Simulation summary

Task: estimate the HSE06-D3(BJ)//r²SCAN+rVV10 result for the reaction O-H* + V(NEtMe)4 → O-V(NEtMe)3* + HNEtMe (first ligand exchange) on α-cristobalite SiO2(101) with 4.9 single silanols per nm² (1.63 nm² cell) (remark: not checked against measurements).
Answer: binding energy before reaction (negative if bound) -1.08 eV and E_rxn at the most stable site found (separated products vs. separated reactants) -1.53 eV